InGaZnO4 (amorphous, quench rate = 270 K/ps), Ga atom (bonded to 4 O; 3.64 Å from the defect) at an O vacancy holding two H (charge +2; as one H on metal and a hydroxyl; the missing O was bonded to 2 In and 2 Ga; nearest metals Ga at 1.8 Å, In at 2.0 Å, Ga at 2.4 Å, In at 2.6 Å and In at 3.7 Å)
functional: r2SCAN
remark: not checked against measurements; a learned potential made the glass; without the cell's charged background, about 0.2 eV higher per unit of positive charge; with the core hole its sign may differ
initial-state Ga 1s core-level binding energy shift relative to the Ga average in the defect-free film: 0.13 eV
initial-state contribution to the Ga 1s binding energy shift, referenced to the same atom with no defect present: 0.25 eV